Simulation summary

According to DFT-r2SCAN, Hf2ON2 (P1) has a n(Hf 5d) per atom summed over filled states of 1.9, an occupied Hf 5d band centre relative to the VBM of -3.43 eV, a n(O 2p) per atom summed over filled states of 5.0, an occupied O 2p band centre relative to the VBM of -4.19 eV, a n(N 2p) per atom summed over filled states of 4.2 and an occupied N 2p band centre relative to the VBM of -2.29 eV.
At the DFT-r2SCAN level, Ti2V2Mo5 (P1) shows a n(Ti 3d) per atom summed over filled states of 2.8, a mean energy of the filled titanium 3d states measured from the Fermi level of -1.58 eV, a n(V 3d) per atom summed over filled states of 3.8, a mean energy of the filled vanadium 3d states measured from the Fermi level of -1.48 eV, a n(Mo 4d) per atom summed over filled states of 5.3 and a mean energy of the filled molybdenum 4d states measured from the Fermi level of -2.22 eV.
According to DFT-r2SCAN, BaCu2F8 (No. 5) has a n(Ba 5p) per atom summed over filled states of 6.0, an occupied Ba 5p band centre relative to the VBM of -9.14 eV, a n(Cu 3d) per atom summed over filled states of 8.8, an occupied Cu 3d band centre relative to the VBM of -2.24 eV, a n(F 2p) per atom summed over filled states of 5.6 and an occupied F 2p band centre relative to the VBM of -2.29 eV.
According to DFT-r2SCAN, CoGe13PSi17 (No. 6) has a n(Co 3d) per atom summed over filled states of 8.0, a mean energy of the filled cobalt 3d states measured from the Fermi level of -1.83 eV, a n(Ge 4s) per atom summed over filled states of 1.3, a mean energy of the filled germanium 4s states measured from the Fermi level of -9.34 eV, a n(Ge 4p) per atom summed over filled states of 2.8 and a mean energy of the filled germanium 4p states measured from the Fermi level of -3.73 eV.
At the DFT-r2SCAN level, BaGe3NaNdO9 (No. 19) shows a n(Ba 5p) per atom summed over filled states of 5.9, an occupied Ba 5p band centre relative to the VBM of -9.69 eV, a n(Nd 5d) per atom summed over filled states of 1.1, an occupied Nd 5d band centre relative to the VBM of -2.09 eV, a n(Ge 4s) per atom summed over filled states of 0.6 and an occupied Ge 4s band centre relative to the VBM of -6.60 eV.
According to r2SCAN+rVV10, Br8Cd2Cs3In (No. 164) has a n(Cs 5p) per atom summed over filled states of 6.0, an occupied Cs 5p band centre relative to the VBM of -8.23 eV, a n(Cd 4d) per atom summed over filled states of 10, an occupied Cd 4d band centre relative to the VBM of -8.34 eV, a n(In 5s) per atom summed over filled states of 1.9 and an occupied In 5s band centre relative to the VBM of -2.49 eV.
At the r2SCAN+rVV10 level, AcNa2PuTe4 (No. 10) shows a n(Ac 6d) per atom summed over filled states of 1.9, a n(Ac 5f) per atom summed over filled states of 0.4, an occupied Ac 5f band centre relative to the VBM of -2.55 eV, a n(Pu 6d) per atom summed over filled states of 2.1, a n(Pu 5f) per atom summed over filled states of 5.3 and an occupied Pu 5f band centre relative to the VBM of -0.89 eV.
At the DFT-r2SCAN level, GaMnRh6 (No. 123) shows a n(Ga 4p) per atom summed over filled states of 2.2 and a mean energy of the filled gallium 4p states measured from the Fermi level of -4.02 eV.
According to DFT-r2SCAN, PrCr2B6 (Immm) has a n(Pr 5d) per atom summed over filled states of 2.1, a mean energy of the filled praseodymium 5d states measured from the Fermi level of -3.73 eV, a n(Cr 3d) per atom summed over filled states of 5.0, a mean energy of the filled chromium 3d states measured from the Fermi level of -2.85 eV, a n(B 2p) per atom summed over filled states of 2.5 and a mean energy of the filled boron 2p states measured from the Fermi level of -4.90 eV.
At the r2SCAN+rVV10 level, C24H23BrO3 (No. 1) shows a n(C 2p) per atom summed over filled states of 2.8, an occupied C 2p band centre relative to the VBM of -5.13 eV, a n(H 1s) per atom summed over filled states of 0.7, an occupied H 1s band centre relative to the VBM of -5.76 eV, a n(O 2p) per atom summed over filled states of 4.4 and an occupied O 2p band centre relative to the VBM of -4.91 eV.
At the DFT-r2SCAN level, CaMgAu4 (P6/mmm) shows a n(Au 5d) per atom summed over filled states of 9.8 and a mean energy of the filled gold 5d states measured from the Fermi level of -4.44 eV.
At the DFT-r2SCAN level, LaO6Tl3 (No. 11) shows a n(Tl 6s) per atom summed over filled states of 0.8, an occupied Tl 6s band centre relative to the VBM of -5.13 eV, a n(Tl 6p) per atom summed over filled states of 0.7, an occupied Tl 6p band centre relative to the VBM of -2.66 eV, a n(La 5d) per atom summed over filled states of 1.2 and an occupied La 5d band centre relative to the VBM of -2.11 eV.
At the DFT-r2SCAN level, Ga2La2Y (No. 12) shows a n(La 5d) per atom summed over filled states of 2.1, a mean energy of the filled lanthanum 5d states measured from the Fermi level of -1.29 eV, a n(La 4f) per atom summed over filled states of 0.1, a mean energy of the filled lanthanum 4f states measured from the Fermi level of -0.86 eV, a n(Y 4d) per atom summed over filled states of 1.9 and a mean energy of the filled yttrium 4d states measured from the Fermi level of -1.33 eV.
According to DFT-r2SCAN, BMoTi (No. 63) has a n(Ti 3d) per atom summed over filled states of 2.8, a mean energy of the filled titanium 3d states measured from the Fermi level of -2.07 eV, a n(Mo 4d) per atom summed over filled states of 5.2, a mean energy of the filled molybdenum 4d states measured from the Fermi level of -2.24 eV, a n(B 2p) per atom summed over filled states of 2.6 and a mean energy of the filled boron 2p states measured from the Fermi level of -3.68 eV.
At the DFT-r2SCAN level, Mg2NbPt3Sb3 (No. 9) shows a n(Sb 5p) per atom summed over filled states of 3.8 and an occupied Sb 5p band centre relative to the VBM of -3.96 eV.
At the DFT-r2SCAN level, Au3Sn4 (No. 12) shows a n(Au 5d) per atom summed over filled states of 9.6, a mean energy of the filled gold 5d states measured from the Fermi level of -5.24 eV, a n(Sn 5s) per atom summed over filled states of 1.7, a mean energy of the filled tin 5s states measured from the Fermi level of -7.04 eV, a n(Sn 5p) per atom summed over filled states of 2.5 and a mean energy of the filled tin 5p states measured from the Fermi level of -3.54 eV.